isolated Li atom on substrate-free 1H-TaS2 single layer with a through-thickness S divacancy, one S atom missing from each face at the same lateral site
functional: RPBE on rev-vdW-DF2 geometries
remark: not checked against measurements; assumes that the spin changes freely
barrier to cross the sheet from its landing position: 2.81 eV

the gas-phase dissociation HfCl3 → HfCl2 + Cl
functional: B2GP-PLYP-D3(BJ)//ωB97X-D3(BJ)
remark: not checked against measurements; spin-contaminated
bond strength (BDE, 0 K): 5.21 eV